Computed values

Fr₃VCl₆·4H₂O (space group Immm) by r2SCAN+U => nearest-neighbour O–H distance 0.99 Å, nearest-neighbour V–O distance 1.99 Å, nearest-neighbour H–Cl distance 2.07 Å, nearest-neighbour V–Cl distance 2.38 Å, nearest-neighbour Fr–Cl distance 3.53 Å